## tetragonal BaHf3O6 (P4/mmm, #123)
DFT-PBE results
remark: doubtful
N(E) within ~0.2 eV of EF: 0.529 states/eV per atom

## rhombohedral ordered Ge0.7Si0.3 (R3m, #160), biaxially strained by +1.6% in the (10-10) plane
PET-OMat-S (machine-learned potential) results
E_strained − E_unstrained: 5.295 meV atom⁻¹
mean in-plane stress (negative in compression): 2.260 GPa

## orthorhombic CdAl11 (Amm2, #38)
PET-OMat-S (machine-learned potential) results
modulus of rigidity (Hill average): 16.55 GPa
Hill-averaged Young's modulus: 46.00 GPa

## orthorhombic SrBiO2I (Cmcm, #63), -1.5% [100] uniaxial strain, lateral dimensions fixed
PET-OMAD-S (machine-learned potential) results
frequency of the lowest Γ-point optical mode (negative values denote imaginary frequencies): 45.80 1/cm

## monoclinic HgZn5Te6 (Cm, #8), biaxially strained by -2% in the (100) plane
Stillinger-Weber (force field) results
atomic volume: 28.5 Å3/atom

## orthorhombic ordered Hf0.75Zr0.25 (Pmm2, #25), biaxially strained by +2.4% in the (010) plane, cell otherwise fixed
DFT-PBE results
N(E) within ~0.2 eV of EF: 0.816 states/eV per atom
mean magnitude of the group velocity on the Fermi surface: 3.453 10⁵ m/s

## monoclinic CuZn3O4 (C2/m, #12), biaxially strained by -1.5% in the (001) plane
DFT-r2SCAN results
total magnetic moment per atom: 0.12 μB/atom

## orthorhombic Ga3AsSb2 (Imm2, #44), shear strain of +1.8% between the [010] and [001] directions
PBE0 results
calculated minimum direct energy gap: 1.334 eV